First-principles data

Q: What does r²SCAN give for CrCoIr2 (space group Pmmn, #59)?
A: The logarithmic volume derivative of the magnetic moment is 2.39 and the K is 234 GPa.

Q: What does r2SCAN+rVV10 give for AuV2Te6 (space group C2/m, #12)?
A: The logarithmic volume derivative of the magnetic moment is 0.41 and the K is 39.7 GPa.

Q: What does r²SCAN give for Mn3Pd12Ag (space group P4/mmm, #123)?
A: The logarithmic volume derivative of the magnetic moment is 0.25 and the K is 161 GPa.

Task: estimate the r²SCAN result for Sc3VC4 (space group Immm, #71).
Answer: logarithmic volume derivative of the magnetic moment 3.85 and K 169 GPa

Task: estimate the r²SCAN result for V5MoRh2 (space group Amm2).
Answer: logarithmic volume derivative of the magnetic moment 12.5 and K 208 GPa

Q: What does r2SCAN+rVV10 give for Sr3LaBi4Cu2O12 (space group P1, #1)?
A: The logarithmic volume derivative of the magnetic moment is -0.12 and the K is 58.5 GPa.

Q: What does r²SCAN give for Y2MgCo9 (space group R3m, #160)?
A: The logarithmic volume derivative of the magnetic moment is 0.69 and the K is 125 GPa.

Task: estimate the r²SCAN result for Ti4GeSb2 (space group I4/mcm, #140).
Answer: logarithmic volume derivative of the magnetic moment 5.88 and K 91.0 GPa

Q: What does r²SCAN give for La3Fe2Sn4 (space group C2/m, #12)?
A: The logarithmic volume derivative of the magnetic moment is 0.39 and the K is 62.6 GPa.

Q: What does r²SCAN give for Fe2Ge (space group P-3m1, #164)?
A: The logarithmic volume derivative of the magnetic moment is 0.96 and the K is 141 GPa.

Q: What does r²SCAN give for Mn3Ni3As2P (space group P-62m, #189)?
A: The logarithmic volume derivative of the magnetic moment is 0.89 and the K is 120 GPa.

Task: estimate the r²SCAN result for Co5NiPt4 (space group Pmmm).
Answer: logarithmic volume derivative of the magnetic moment 0.41 and K 225 GPa

Task: estimate the r²SCAN result for Mg2Ti (space group P-3m1, #164).
Answer: logarithmic volume derivative of the magnetic moment 10.7 and K 56.7 GPa

Q: What does r²SCAN give for LuFe4B (space group P6/mmm, #191)?
A: The logarithmic volume derivative of the magnetic moment is 0.76 and the K is 158 GPa.

Task: estimate the r²SCAN result for Ca2CuAlO5 (space group Ima2, #46).
Answer: logarithmic volume derivative of the magnetic moment 0.02 and K 141 GPa

Q: What does r²SCAN give for Y5Zn (space group P4/mmm)?
A: The logarithmic volume derivative of the magnetic moment is 0.55 and the K is 44.5 GPa.